First-principles data

At the r2SCAN meta-GGA level, Ta6W5Al in Immm shows a lightness in the CIE L*a*b* color space of 80, an a* of 1, a CIELAB b* of 5 and a colour coordinate C* (CIELAB) of 5.
At the r2SCAN meta-GGA level, Ti2Pt8Ge in Immm shows a lightness in the CIE L*a*b* color space of 82, an a* of -2, a CIELAB b* of -1 and a colour coordinate C* (CIELAB) of 2.
At the r2SCAN meta-GGA level, Ti3InCN in P-3m1 shows a lightness in the CIE L*a*b* color space of 77, an a* of 1, a CIELAB b* of 1 and a colour coordinate C* (CIELAB) of 1.
According to r2SCAN+rVV10, YCo in R-3m has a lightness in the CIE L*a*b* color space of 77, an a* of -3, a CIELAB b* of 3 and a colour coordinate C* (CIELAB) of 4.